Calculations on TiPt4Al3 [P4/mmm] with r2SCAN+SOC yield a ΔH_f of -1.0 eV atom⁻¹. Calculations on Ge2SSeSnTe [Cm] with r²SCAN (remark: doubtful: it relaxed to a cell whose proportions differ from the given one's by over 8%) yield a ΔH_f of -0.2 eV atom⁻¹. With BEEF-vdW, we obtain for NaRbS2Zn [P3m1] a ΔH_f of -0.9 eV atom⁻¹. With PET-OMat-S (machine-learned potential), we obtain for AuMg4Tl [I422] a ΔH_f of -0.1 eV atom⁻¹.